{"formula": "Ca4LaPd5", "sg": "#123", "xc": "r²SCAN", "mean Bader charge on calcium atoms [e]": 1.34, "mean Bader charge on lanthanum atoms [e]": 1.38, "mean Bader charge on palladium atoms [e]": -1.35}
{"formula": "Ti3RhAl2C", "sg": "#227", "xc": "r²SCAN", "mean Bader charge on titanium atoms [e]": 1.38, "mean Bader charge on rhodium atoms [e]": -3.76, "mean Bader charge on aluminum atoms [e]": 0.90, "mean Bader charge on carbon atoms [e]": -2.18}
{"formula": "C13H6Br2ClN2O3Re", "sg": "#2", "xc": "r2SCAN+rVV10", "mean Bader charge on chlorine atoms [e]": -0.67}
{"formula": "Ca5MgNi4", "sg": "#12", "xc": "r²SCAN", "mean Bader charge on calcium atoms [e]": 1.04, "mean Bader charge on magnesium atoms [e]": 1.32, "mean Bader charge on nickel atoms [e]": -1.63}